1. a-InGaZnO4 model prepared by cooling at 3 K/ps, O atom (bonded to 1 In, 1 Ga and 1 Zn; 3.52 Å from the defect) at an O vacancy holding two H (charge +2; as one H on metal and a hydroxyl; the missing O was bonded to 3 In and 1 Zn; nearest metals In at 2.1 Å, In at 2.1 Å, In at 2.6 Å, Zn at 2.7 Å and Ga at 3.2 Å): r2SCAN (remark: such values missed their lab check; a learned potential made the glass) quadrupole coupling C_Q of ¹⁷O 3.22 MHz, field-gradient asymmetry η 0.47